crystal & symmetry & theory & result \\
\hline
MgTi2O5 & P21 & r²SCAN & single-crystal elastic constant C46 5.1 GPa \\
Pd₄Co₃ & No. 12 & r²SCAN & single-crystal elastic constant C11 268 GPa; single-crystal elastic constant C12 171 GPa; single-crystal elastic constant C13 105 GPa; single-crystal elastic constant C22 213 GPa; single-crystal elastic constant C23 140 GPa; single-crystal elastic constant C33 265 GPa \\
YVSeS3 & P-1 & r2SCAN+rVV10 & single-crystal elastic constant C11 62.3 GPa; single-crystal elastic constant C12 9.0 GPa; single-crystal elastic constant C13 10.7 GPa; single-crystal elastic constant C22 47.8 GPa; single-crystal elastic constant C23 8.0 GPa; single-crystal elastic constant C33 29.2 GPa \\
Ir₃Sc₁₂Br₁₆ & No. 2 & r2SCAN+rVV10 & single-crystal elastic constant C44 4.6 GPa; single-crystal elastic constant C55 13.0 GPa; single-crystal elastic constant C66 12.4 GPa; single-crystal elastic constant C14 1.0 GPa; single-crystal elastic constant C15 0.6 GPa; single-crystal elastic constant C16 0.2 GPa \\